CaLaAu4 (Imm2) / PET-OMat-S (machine-learned potential) / G_H 11.36 GPa / E_Hill 32.27 GPa / ν_VRH 0.420 / longitudinal wave speed c_L in a polycrystal 2.701 km s⁻¹ / polycrystalline shear wave velocity 1.002 km s⁻¹ / θ_D from elastic constants 118.0 K
Ge3Bi2SeTe5 (R3m) / r²SCAN+rVV10 / mean density of states in a window of roughly ±0.4 eV centred on E_F 0.259 states/eV per atom
Nb11Os (Immm), pressurized to 3 GPa / HISS / mean density of states in a window of roughly ±0.4 eV centred on E_F 0.847 states/eV per atom
Rh2FeSb (I4/mmm) / HSE06 / mean density of states in a window of roughly ±0.2 eV centred on E_F 0.251 states/eV per atom / spin polarisation in the vicinity of the Fermi level -4.68 % / largest local spin magnetic moment μ_spin 3.360 μ_B
Sb3GaSe3STe2 (Cm) / PET-OMAD-S+D3(BJ) (machine-learned potential) / atomic volume 25.2 A^3/atom
SrSnO3 (Cmcm), -1.6% axial strain in the [100] direction / HSE06+BSE / refractive index at λ = 589 nm from the Bethe–Salpeter equation 2.035
Hf2Al (I4/mmm) / LDA (remark: without LO-TO splitting) / ω_max(Γ) 280 cm^-1
Ti5Cr (Cmmm) / PET-OMat-S (machine-learned potential) / frequency of the lowest Γ-point optical mode (negative values denote imaginary frequencies) -33.49 cm^-1
Hf2Ti2Ru (R-3m) / WC / frequency of the lowest Γ-point optical mode (negative values denote imaginary frequencies) 120.3 cm^-1
LiScPb2O6 (R3) / HSE06 / calculated E_gap 2.27 eV
MgAlIn2 (I-4m2), under biaxial strain of +1.5% in the (001) plane / TM / mean density of states in a window of roughly ±0.2 eV centred on E_F 0.406 states/eV per atom / mean Fermi velocity ⟨v_F⟩ 12.13 10⁵ m/s / half-trace of the in-plane stress tensor (compression negative) 0.836 GPa
CoPtSi4 (P4/mmm) / HSE06 (remark: doubtful: it includes the strain energy of another functional's geometry) / E_form -0.43 eV per atom
ordered In0.75Ga0.25Te0.25S0.75 (Pm) / PBEsol / E_form -0.44 eV per atom
Zr5NbN6 (P-6m2) / SevenNet-l3i5 (machine-learned potential) / atomic volume 12.0 A^3/atom
ordered In0.75Ga0.25Se0.75S0.25 (Cm) / PET-MAD-S 1.6+D3(BJ) (machine-learned potential) / atomic volume 27.2 A^3/atom
Au2CoSnS4 (I-42m) / LDA / mean density of states in a window of roughly ±0.2 eV centred on E_F 0.629 states/eV per atom
CdI2-type NiO2, +0.8% axial strain in the [1-100] direction / LDA (remark: doubtful: it relaxed to a cell whose proportions differ from the given one's by over 8%) / frequency of the lowest Γ-point optical mode (negative values denote imaginary frequencies) 508.9 cm^-1
Mg2PdO4 (Cmmm) / WC / E_form -1.87 eV per atom
LaCoH6 (R-3m) / GAM / static dielectric constant ε_0 45.1
MgSbSe2Br (C2/m) / PBEsol / electron effective mass 0.29 m_0
Nb2CuSn (P4/mmm) / HSE06 / calculated E_gap 0.00 eV
Sr2HfO4 (Pbam) / PBEsol / frequency of the lowest Γ-point optical mode (negative values denote imaginary frequencies) 59.93 cm^-1 / mean high-frequency relative permittivity 4.062 / mean long-wavelength refractive index 2.015
L10 MnAl / LDA (remark: doubtful: it relaxed to a cell whose proportions differ from the given one's by over 8%) / magnetization M 1.03 Bohr magnetons per atom
CaNiC2 (Amm2) / LDA / bulk modulus 134 GPa